trigonal Cu2NaKSe2 in P-3m1 | PBEsol | elastic stiffness c44 16.00 GPa | ν_VRH 0.257 | polycrystalline longitudinal elastic wave velocity vl 4.097 km s⁻¹ | shear sound speed (polycrystalline) 2.343 km s⁻¹ | θD^el 278.5 K
tetragonal HgMgLi2As2 in P-4m2 | PET-OMAD-S (machine-learned potential) | elastic stiffness c44 31.82 GPa | ν_VRH 0.258 | polycrystalline longitudinal elastic wave velocity vl 4.088 km s⁻¹ | shear sound speed (polycrystalline) 2.334 km s⁻¹ | θD^el 284.8 K
trigonal Er2CaS3 in P-3m1 | PET-OMat-S (machine-learned potential) | elastic stiffness c44 65.93 GPa | ν_VRH 0.276 | polycrystalline longitudinal elastic wave velocity vl 4.718 km s⁻¹ | shear sound speed (polycrystalline) 2.626 km s⁻¹ | θD^el 314.6 K
trigonal AlGa5PSb5 in P3m1 | PBEsol | elastic stiffness c44 25.61 GPa | ν_VRH 0.262 | theoretical Vickers hardness (Hv, empirical model) 4.695 GPa | polycrystalline longitudinal elastic wave velocity vl 4.317 km s⁻¹ | shear sound speed (polycrystalline) 2.453 km s⁻¹ | θD^el 270.0 K
AlFeB2O6 in R-3 | PET-OMat-S (machine-learned potential) (remark: not the ground state) | elastic stiffness c44 84.13 GPa | ν_VRH 0.252 | polycrystalline longitudinal elastic wave velocity vl 9.497 km s⁻¹ | shear sound speed (polycrystalline) 5.466 km s⁻¹ | θD^el 878.7 K
Y2GaAl in Fm-3m | PBEsol | elastic stiffness c44 63.39 GPa | ν_VRH 0.280 | polycrystalline longitudinal elastic wave velocity vl 4.791 km s⁻¹ | shear sound speed (polycrystalline) 2.649 km s⁻¹ | θD^el 312.2 K
trigonal Pt2HfSe4Te2 in P-3m1 | rVV10 | elastic stiffness c44 16.60 GPa | ν_VRH 0.264
ZrNiZnAl in P-6m2 | SevenNet-0 (machine-learned potential) | elastic stiffness c44 37.67 GPa | ν_VRH 0.388 | polycrystalline longitudinal elastic wave velocity vl 5.346 km s⁻¹ | shear sound speed (polycrystalline) 2.287 km s⁻¹ | θD^el 306.9 K
tetragonal MgAg2SiO4 in I-42m | SevenNet-0 (machine-learned potential) | elastic stiffness c44 24.35 GPa | ν_VRH 0.378 | polycrystalline longitudinal elastic wave velocity vl 5.273 km s⁻¹ | shear sound speed (polycrystalline) 2.338 km s⁻¹ | θD^el 330.9 K
tetragonal Co2RuV in P4/mmm | MACE-MPA-0 (machine-learned potential) | elastic stiffness c44 168.5 GPa | ν_VRH 0.286 | polycrystalline longitudinal elastic wave velocity vl 6.595 km s⁻¹ | shear sound speed (polycrystalline) 3.610 km s⁻¹ | θD^el 524.5 K
tetragonal Ga2SbBi in I-42d | r²SCAN | elastic stiffness c44 36.99 GPa | ν_VRH 0.245 | polycrystalline longitudinal elastic wave velocity vl 3.674 km s⁻¹ | shear sound speed (polycrystalline) 2.136 km s⁻¹ | θD^el 226.2 K
Cu2ZnCl4 in P-42m | PET-OMat-S (machine-learned potential) | elastic stiffness c44 17.70 GPa | ν_VRH 0.315 | polycrystalline longitudinal elastic wave velocity vl 3.429 km s⁻¹ | shear sound speed (polycrystalline) 1.782 km s⁻¹ | θD^el 210.9 K
tetragonal MoCs2F5 in P4/mmm | PET-OMat-S (machine-learned potential) (remark: not the ground state) | elastic stiffness c44 6.56 GPa | ν_VRH 0.283 | polycrystalline longitudinal elastic wave velocity vl 2.913 km s⁻¹ | shear sound speed (polycrystalline) 1.603 km s⁻¹ | θD^el 182.9 K
W3Mo5 in P-4m2 | PET-OMAD-S (machine-learned potential) | elastic stiffness c44 92.58 GPa | ν_VRH 0.333 | polycrystalline longitudinal elastic wave velocity vl 5.446 km s⁻¹ | shear sound speed (polycrystalline) 2.723 km s⁻¹ | θD^el 364.9 K
CuAl2-type NiTa2 | PET-OMAD-S (machine-learned potential) | elastic stiffness c44 81.38 GPa | ν_VRH 0.344 | polycrystalline longitudinal elastic wave velocity vl 4.387 km s⁻¹ | shear sound speed (polycrystalline) 2.142 km s⁻¹ | θD^el 289.1 K
Cu2SnGeP4 in I-4 | MACE-MPA-0 (machine-learned potential) | elastic stiffness c44 32.91 GPa | ν_VRH 0.335
tetragonal CuAu2Mo in P4/mmm | PET-OMat-S (machine-learned potential) | elastic stiffness c44 70.53 GPa | ν_VRH 0.371 | polycrystalline longitudinal elastic wave velocity vl 3.897 km s⁻¹ | shear sound speed (polycrystalline) 1.762 km s⁻¹ | θD^el 236.5 K
tetragonal SnIn2Te in I-42d | PBEsol | elastic stiffness c44 20.62 GPa | ν_VRH 0.310 | polycrystalline longitudinal elastic wave velocity vl 3.204 km s⁻¹ | shear sound speed (polycrystalline) 1.681 km s⁻¹ | θD^el 169.8 K
trigonal Nb2HfSi2C5 in P3m1 | SevenNet-0 (machine-learned potential) | elastic stiffness c44 30.73 GPa | ν_VRH 0.381
trigonal Ga6N3PAs2 in P31m | PET-OMAD-S (machine-learned potential) | elastic stiffness c44 38.31 GPa | ν_VRH 0.310 | theoretical Vickers hardness (Hv, empirical model) 6.455 GPa | polycrystalline longitudinal elastic wave velocity vl 5.331 km s⁻¹ | shear sound speed (polycrystalline) 2.797 km s⁻¹ | θD^el 367.8 K
tetragonal Zn2HgCdS4 in P-42m | PET-OMAD-S (machine-learned potential) | elastic stiffness c44 34.23 GPa | ν_VRH 0.341 | polycrystalline longitudinal elastic wave velocity vl 4.285 km s⁻¹ | shear sound speed (polycrystalline) 2.107 km s⁻¹ | θD^el 251.7 K
rhombohedral Sc2NiSiO6 in R-3 | PET-OMat-S (machine-learned potential) | elastic stiffness c44 66.31 GPa | highest Gamma-point phonon wavenumber of the calculated cell 725.6 cm⁻¹ | ν_VRH 0.295 | polycrystalline longitudinal elastic wave velocity vl 7.443 km s⁻¹ | shear sound speed (polycrystalline) 4.013 km s⁻¹ | θD^el 615.8 K
hexagonal GaLiSi in P63/mmc | PBEsol | elastic stiffness c44 16.54 GPa | ν_VRH 0.209 | polycrystalline longitudinal elastic wave velocity vl 5.323 km s⁻¹ | shear sound speed (polycrystalline) 3.229 km s⁻¹ | θD^el 406.0 K
hexagonal Pd6Ge2Si in P-6 | MACE-MPA-0 (machine-learned potential) | elastic stiffness c44 71.78 GPa | ν_VRH 0.370 | polycrystalline longitudinal elastic wave velocity vl 4.540 km s⁻¹ | shear sound speed (polycrystalline) 2.061 km s⁻¹ | θD^el 279.2 K
defect chalcopyrite Al2CdTe4 | PET-OMAD-S (machine-learned potential) | elastic stiffness c44 26.53 GPa | ν_VRH 0.244 | polycrystalline longitudinal elastic wave velocity vl 3.224 km s⁻¹ | shear sound speed (polycrystalline) 1.875 km s⁻¹ | θD^el 195.9 K
rhombohedral Ga5PAs2Sb2 in R3m | PBEsol | elastic stiffness c44 33.21 GPa | ν_VRH 0.259 | theoretical Vickers hardness (Hv, empirical model) 5.382 GPa | polycrystalline longitudinal elastic wave velocity vl 4.567 km s⁻¹ | shear sound speed (polycrystalline) 2.606 km s⁻¹ | θD^el 297.1 K
In4P3Sb in R3m | optPBE-vdW | elastic stiffness c44 20.86 GPa | ν_VRH 0.292 | theoretical Vickers hardness (Hv, empirical model) 3.578 GPa | polycrystalline longitudinal elastic wave velocity vl 4.104 km s⁻¹ | shear sound speed (polycrystalline) 2.223 km s⁻¹ | θD^el 239.9 K
tetragonal CuAu2Ti in P4/mmm | PET-OMat-S (machine-learned potential) | elastic stiffness c44 76.39 GPa | ν_VRH 0.396
rhombohedral YCsTe2 in R3m | PET-OMat-S (machine-learned potential) | elastic stiffness c44 14.35 GPa | ν_VRH 0.262 | polycrystalline longitudinal elastic wave velocity vl 3.034 km s⁻¹ | shear sound speed (polycrystalline) 1.723 km s⁻¹ | θD^el 166.4 K
trigonal MgCaS2O8 in P-3m1 | MACE-MPA-0 (machine-learned potential) | elastic stiffness c44 34.00 GPa | ν_VRH 0.312 | polycrystalline longitudinal elastic wave velocity vl 6.269 km s⁻¹ | shear sound speed (polycrystalline) 3.276 km s⁻¹ | θD^el 465.4 K
hexagonal AlNi6Hf in P-6m2 | MACE-MPA-0 (machine-learned potential) | elastic stiffness c44 53.54 GPa | ν_VRH 0.333 | polycrystalline longitudinal elastic wave velocity vl 5.128 km s⁻¹ | shear sound speed (polycrystalline) 2.566 km s⁻¹ | θD^el 372.6 K
trigonal Co2MgSrSi2 in P-3m1 | HSE06 (remark: doubtful) | elastic stiffness c44 39.85 GPa | ν_VRH 0.186 | polycrystalline longitudinal elastic wave velocity vl 5.542 km s⁻¹ | shear sound speed (polycrystalline) 3.442 km s⁻¹ | θD^el 424.5 K